DFT results

According to rev-vdW-DF2, Sc3AlN4 (space group Cmmm) (remark: doubtful: it includes the strain energy of another functional's geometry) has an energy relative to the P21/m order of 16.42 meV/atom.
According to PET-OMAD-S (machine-learned potential), SnPTe3 (space group Pm, no. 6) (Pm chemical order, 67% hetero-pairs) has an energy relative to the P21/m order of 19.29 meV/atom.
According to PET-OMAD-S+D3(BJ) (machine-learned potential), SbSeCl (space group Cm, no. 8) has an energy relative to the P21/m order of -1.025 meV/atom.
At the rev-vdW-DF2 level, TeAsI (space group Pm, no. 6) (Pm chemical order, 67% hetero-pairs) shows an energy relative to the P21/m order of 145.2 meV/atom.